formula & space group & method & remark & energy of mixing ΔE$_{mix}$ (reference states: LaCr$_2$Si$_2$C and LaCr$_2$Ge$_2$C, both in space group P4/mmm) [meV/atom] \\
\hline
LaCr$_2$SiGeC & #99 & LDA+SOC & doubtful: it includes the strain energy of another functional's geometry & 23.64 \\
La$_2$Cr$_4$SiGe$_3$C$_2$ & #107 & rev-vdW-DF2 & doubtful: it includes the strain energy of another functional's geometry & 6.673 \\